DFT results

With PBEsol + SOC, we obtain for CrB-type WB an energy of the highest-frequency phonon mode of 89 meV. Calculations on Nb4Ni2N (Fd-3m) with r²SCAN yield an energy of the highest-frequency phonon mode of 73 meV. With r²SCAN, we obtain for Be<sub>13</sub>Er (Fm-3c, No. 226) an energy of the highest-frequency phonon mode of 90 meV. Calculations on hexagonal Laves phase Al<sub>2</sub>Zr with r²SCAN yield an energy of the highest-frequency phonon mode of 60 meV. With r²SCAN, we obtain for Mg<sub>2</sub>Yb (P6<sub>3</sub>/mmc, No. 194) an energy of the highest-frequency phonon mode of 38 meV. Calculations on electrons in MgTe (F-43m) with PBEsol on HSE06 bands + SOC yield an energy of the highest-frequency phonon mode of 36 meV. Calculations on electrons in ferroelectric LiTaO3 (R3c) with PBEsol on HSE06 bands + SOC yield an energy of the highest-frequency phonon mode of 111 meV. Calculations on Ru<sub>3</sub>Mo (P-6m2, No. 187) with r²SCAN yield an energy of the highest-frequency phonon mode of 34 meV. With PBEsol + SOC, we obtain for TlPdLa (P-62m, No. 189) an energy of the highest-frequency phonon mode of 19 meV. With PBEsol + SOC, we obtain for Pt<sub>5</sub>Pd<sub>2</sub>Zr (I4/mmm, No. 139) an energy of the highest-frequency phonon mode of 27 meV. Calculations on Rh<sub>3</sub>Ce (Pm-3m, No. 221) with PBEsol + SOC yield an energy of the highest-frequency phonon mode of 26 meV. With r²SCAN, we obtain for SnLa (Cmcm, No. 63) an energy of the highest-frequency phonon mode of 18 meV. Calculations on Ga<sub>6</sub>Zr<sub>10</sub>C (P-31m, No. 162) with r²SCAN yield an energy of the highest-frequency phonon mode of 61 meV. With PBEsol + SOC, we obtain for SrYSn6 (P4/mmm) an energy of the highest-frequency phonon mode of 20 meV. With r²SCAN, we obtain for Pt<sub>2</sub>YCa (P4/mmm, No. 123) an energy of the highest-frequency phonon mode of 29 meV. With r²SCAN, we obtain for BaNi2Si2 (Cmcm) an energy of the highest-frequency phonon mode of 52 meV.